Simulation summary

Calculations on an O atom (bonded to 3 Ga at 1.87 to 1.95 Å) in amorphous Ga2O3 (defect-free, quenched sample 5) with HSE06 on r²SCAN geometries (remark: such values missed their lab check; a learned potential made the glass) yield a ¹⁷O C_Q of 5.71 MHz.
With DFT (r2SCAN), we obtain for a Ga atom (bonded to 4 O; 3.60 Å from the defect) at an O vacancy (charge 0; the missing O was bonded to 2 In, 1 Ga and 1 Zn; nearest metals In at 1.7 Å, Ga at 1.8 Å, In at 2.7 Å, Zn at 2.7 Å and Ga at 3.6 Å) in amorphous In-Ga-Zn oxide (In:Ga:Zn = 3:1:2) (remark: not checked against measurements; a learned potential made the glass; with the core hole its sign may differ) an initial-state chemical shift of the Ga 1s binding energy from its mean in the defect-free film of 0.14 eV and a change in the atom's initial-state Ga 1s binding energy on introducing the defect of -0.17 eV.
With r²SCAN ΔSCF on r²SCAN+rVV10 geometries, we obtain for a C atom (in a molecule with no bond to the surface; bonded to H, 2 C and Ru; C-C 1.42 to 1.43 Å, C-Ru 2.19 Å; one of 2 alike) of intact adsorbed tricarbonyl(1,3-cyclohexadiene)ruthenium on amorphous Al2O3 with 7.2 OH per nm² (coverage 0.90 per nm²) (remark: its lab check passed, but had no case like this; one small patch, and a learned potential made the glass; the surface is metastable, as it has a lower form) a C 1s core-level binding energy (CLBE, from the surface's pre-adsorption vacuum level, aligned to one measured peak) of 290.68 eV.
Calculations on (CH3)3CNH2* on dmbd-precovered Ru(0001) (1.3 dmbd/nm²) (1.59 nm² cell, dmbd: 2,3-dimethylbutadiene) with RPBE//rev-vdW-DF2 (remark: the same calculation in rev-vdW-DF2 missed its lab check on clean surfaces) yield an adsorption energy (negative values indicate binding) of -0.12 eV.
With PBEsol on HSE06 geometries, we obtain for Al on Hf's site next to Ta on Hf's site in monoclinic HfO2 (P21/c) (charge +1, spin 1/2, about C1 symmetry, nucleus: O with 1 Al at 1.84 Å and 2 Hf at 2.04 to 2.14 Å, 2.64 Å from the atom with the most spin) (remark: a lower, rearranged state exists) a ¹⁷O hyperfine coupling (A_xx + A_yy + A_zz)/3 of -7.93 MHz, a ¹⁷O dipolar hyperfine coupling T (A∥ = a_iso + 2T) of -14.7 MHz, a ¹⁷O C_Q of -1.03 MHz and a spin density integrated over the atom's Voronoi cell of 0.094 electrons.
Calculations on the aqueous conversion of [MoO2(C7H4O3)(OH)(H2O)]⁻ (distorted octahedral, singlet, ligand bound by 1 carboxyl O and 1 phenolic O) to [MoO3(C7H5O3)]⁻ (tetrahedral, singlet, ligand bound by 1 carboxyl O, protonated at phenolic O) (balanced by liquid water; ligand, in any protonation state: salicylate) with PBE0-D3(BJ)/SMD//B3LYP-D4 with no outer waters (remark: not checked against measurements) yield a standard Gibbs energy difference (products − reactants) at 25 °C of -13.5 kJ/mol.
With r²SCAN + harmonic transition-state theory, we obtain for near-interface Ge dangling bond (back bonds: 2 Ge, 1 O) in HfO2 on Ge(001) (0.4 Å into the Ge from interface 2, the lower (001) face of Ge against HfO2, total charge 0, reaction: Ge-H → H in one of that atom's back bonds) (remark: one path at one site in one model; only H's modes are counted; no tunnelling; not checked against measurements) a forward H/D kinetic isotope effect at 125 °C of 2.1, a forward H/D kinetic isotope effect at 400 °C of 1.7, a reverse H/D kinetic isotope effect at 125 °C of 1.6 and a reverse H/D kinetic isotope effect at 400 °C of 1.5.
With DFT (r2SCAN), we obtain for a Ga atom (bonded to 4 O; 3.93 Å from the defect) at two interstitial H from a split H2 (charge 0; as one H on metal and a hydroxyl; the metals nearest to either H are Ga at 1.6 Å, Ga at 2.4 Å, Ga at 2.5 Å, Zn at 2.8 Å and Ga at 3.0 Å) in a-GaZnO (Ga:Zn = 5:1) (remark: not checked against measurements; a learned potential made the glass; with the core hole its sign may differ) an initial-state chemical shift of the Ga 1s binding energy from its mean in the defect-free film of -0.42 eV and a change in the atom's initial-state Ga 1s binding energy on introducing the defect of -0.08 eV.
Calculations on Si–N bond scission in SiF3-NHBH2, a molecular model of SiBN, via acidic hydrolysis with H3O⁺ in water (3 extra explicit H2O, [etchant] = 1 M, associative pathway) with B3LYP-D4/C-PCM (remark: this method missed its lab check; probably too high, as the hydronium must stay beside the bond; ωB97M-V's Si-N barriers are far below those from measured etch rates) yield a G(top) − G(bottom) at 25 °C for the two points that set the ωB97M-V barrier of 92.8 kJ/mol.
With rev-vdW-DF2, we obtain for the band of the antisymmetric N-C stretch of CH3 bonded to N (the higher in wavenumber of 2 such; 2 modes per cell) at the reacting site after the step O-H* + HfCp(NMe2)3 → O-Hf(NMe2)3* + CpH on (101) surface of α-cristobalite SiO2 with 4.9 Q³ silanols/nm² (slab model with a cell area of 1.6 nm²) (remark: the product may have lower forms) a d_avg of the bonds involved in the stretching mode of 1.454 Å.
With RPBE on r²SCAN geometries, we obtain for interstitial In in amorphous Ta4N5 (largest-void insertion with ionic relaxation, mean of the per-site values) (remark: the same calculation in r2SCAN missed its lab check; a learned potential made the glass; other atoms move most in some hops; an estimate, as the glass settled further at some sites; single hops understate the barrier to diffusion) an E_sol at the TS of the minimum-barrier hop (vs. bulk In) of 3.65 eV.
Calculations on a V_O carrying 2 extra H atoms near the Si4O5N2/Si(001) heterointerface (Si side of interface 2, d = 0.6 Å) with DFT (r2SCAN) (remark: one site in one model; a nearby site is lower; a lower state of another sort isn't counted; not checked against measurements) yield a passivation energy relative to H2 molecules (negative if exothermic) with the Fermi level at Si midgap of 0.05 eV.
With LDA on r²SCAN+rVV10 geometries, we obtain for a wurtzite-phase Zn0.67Mg0.33O (0001) layer between two grounded N-terminated ZrN (111) contacts (8 cation planes in the film, cation-ordered with zigzag chains of the minority species, lattice mismatch taken up by straining the rock-salt ZrN, sharp-interface monodomain model) (remark: not checked against measurements; an electrode reconstructed; a band edge is near the Fermi level in r2SCAN+rVV10, so carriers may spill into the film) a through-thickness electric field in the film (positive along P, negative against it) of -3.2 MV/cm.
Calculations on the yttrium-hydrogen pair (Y_Hf–H_i) in zircon-type HfSiO4 (q = 0) with DFT (r2SCAN) (remark: such values missed their lab check) yield an initial-state O 1s core-level binding energy shift relative to the pristine crystal for an atom 3.0 Å from the defect center of -0.43 eV, an initial-state O 1s core-level binding-energy shift relative to the perfect crystal (single atom 3.2 Å from the defect center, lower value of the 2 inequivalent sites at that distance) of -0.39 eV, an initial-state O 1s core-level shift (CLS, binding-energy scale) from pristine bulk for one atom in the shell 3.2 Å from the defect center, higher in value of the shell's 2 site classes of 0.19 eV, an initial-state O 1s core-level binding energy shift relative to the pristine crystal for an atom 3.3 Å from the defect center of -0.32 eV and an initial-state O 1s core-level binding energy shift relative to the pristine crystal for an atom 3.5 Å from the defect center of 0.22 eV.
With B3LYP-D4/C-PCM with no outer waters, we obtain for [Hf(C5H7O2)2(H2O)4]2+ (solvent: water) (square antiprismatic, singlet, ligand bound by 4 carbonyl O; ligand, in any protonation state: acetylacetonate) a length of the O–H bond to the most positive H atom of 0.972 Å, a zero-point vibrational energy (ZPVE) of 849.3 kJ/mol and a coordination number of Hf of 8.
Calculations on a neutral Te atom on Ge's site in H-passivated Ge(001)-(2×1) (1.28 nm² simulation cell) with rev-vdW-DF2//r²SCAN+rVV10 (remark: r2SCAN+rVV10 missed its lab check; includes a rearrangement of the surface; other bonds change too) yield a surface-layer segregation energy, referenced to the ninth layer, negative if favourable of -0.73 eV.